First-principles data

When Hf-site Pb ($\mathrm{Pb_{Hf}}$) in m-hafnium dioxide is calculated with HSE06 hybrid DFT, the Pb–O nearest-neighbour bond length for charge 0 is 2.09 Å, the Pb off-site displacement, q = 0 is 0.04 Å, the Pb–O nearest-neighbour bond length for charge -2 is 2.23 Å and the Pb off-site displacement, q = -2 is 0.11 Å.